DFT results

When SrTa2O6 (Pnma) is calculated with DFT (r2SCAN), the clamped-ion dielectric permittivity ε(∞) is 4.47, the lowest Γ-point optical vibrational wavenumber is 44 1/cm, the top of the phonon spectrum at Γ with the LO–TO correction applied is 911 1/cm and the average frequency ω_avg of the polar lattice vibrations is 135 1/cm.